First-principles data

* gaseous GaBr3(thf), name: tribromo(tetrahydrofuran)gallium: G0W0@ωB97X-D3(BJ)//ωB97X-D3(BJ) (remark: not checked against measurements) binding energy of occupied level 26 (counted from the highest, with levels of like energy grouped) 33.5 eV